Within PBEsol, Zr4ZnGaC2 (space group P-6m2) (remark: without LO-TO splitting) is found to have a highest zone-center phonon of 574 cm⁻¹.

Within HSE06, tetragonal CaMgF4 (space group P4/mmm) is found to have a density of 3.283 g/cm³, a mean distance to the nearest neighbour of 2.224 Å, a mean distance from Ca to its 8 nearest neighbours of 2.315 Å and a mean distance from Mg to its 8 nearest neighbours of 2.205 Å.

A (111) film of IrRh3 (about 11 Å thick) was studied in LDA, where its density of states within about 0.2 eV of the Fermi level equals 1.440 states/eV per atom.

Within PBEsol, the tetragonal Pt5Zn4Ga (1 0 1) surface (space group P4/mmm) (8.4 Å thick film) is found to have a mean distance to the nearest neighbour of 2.561 Å, a distance between the film's outermost nuclei of 7.954 Å and a shortest distance between two atoms of 2.491 Å.

trigonal Mg2Zn5FeSe4Te4 (space group P3m1) (pair in the far arrangement) was studied in PBEsol, where its net spin moment of the cell equals 8 μB and its largest spin moment on one atom equals 3.227 μB.

Within mTASK, substitutional As on the Te site in rhombohedral PbCdSeTe (space group R3m) (1-in-7 replacement) is found to have a calculated widest gap near the Fermi level of 2.300 eV and a calculated gap between filled and empty levels of 0.000 eV.

the trigonal Na2ThP2 (10-11) surface (space group P-3m1) (10.1 Å thick film) was studied in SevenNet-0 (machine-learned potential), where its surface energy equals 0.53 J/m².

Within PBEsol, neutral antisite Pd on the Al sublattice in cubic RhPdNiAl (space group F-43m) (32-atom cell, μi = μi(pure element)) is found to have a formation energy of 2.79 eV.

Within r²SCAN, tetragonal HfTa2V3C6 (space group P4mm) is found to have a density of states within about 0.4 eV of the Fermi level of 0.476 states/eV per atom.

Within r²SCAN, tetragonal CaMgP (space group I4/mmm) is found to have a lattice constant a of 4.128 Å, a lattice constant c of 14.94 Å, a density of 2.487 g/cm³, a mean distance to the nearest neighbour of 2.873 Å and a shortest distance between two atoms of 2.819 Å.

Within B3PW91, monoclinic BaCoS2O8 (space group C2/m) is found to have a largest spin moment on one atom of 2.749 μB and a median energy of the optical transitions of 15.77 eV.

monoclinic Cd4ZnS4Te (space group Cm) was studied in LDA, where its calculated gap between filled and empty levels equals 0.000 eV.

Within HSE06, a neutral W vacancy in UWB4 (space group Cmmm) (24-atom cell) (remark: doubtful) is found to have a net spin moment of the cell of 7.023 μB.

Substitutional Mn on the Sn site in cassiterite (SnO2) (1-in-8 replacement) was studied in LDA, where its net spin moment of the cell equals 3 μB and its largest spin moment on one atom equals 2.666 μB.

Within rVV10, substitutional Te on the Cl site in monoclinic PbCO2Cl (space group C2/m) (1-in-8 replacement) (remark: doubtful: it includes the strain energy of another functional's geometry) is found to have a substitution energy of 3.48 eV.

the hexagonal MgTi5 (11-20) surface (space group P-6m2) (4.4 Å thick film) was studied in PET-OMat-S (machine-learned potential), where its surface energy equals 1.54 J/m².